DFT results

According to PET-MAD-S 1.6 (machine-learned potential), hcp Cd (space group P6<sub>3</sub>/mmc, no. 194) (+2.25% axial strain in the [11-20] direction) has a softest optical mode frequency at q = 0 (negative if unstable) of 31.71 cm^-1.
At the LDA level, CoPt<sub>2</sub>NiSi<sub>4</sub> (space group Pm, no. 6) (P = 3 GPa) shows a D(E) averaged from about 0.2 eV below to about 0.2 eV above E<sub>F</sub> of 0.290 states/eV per atom.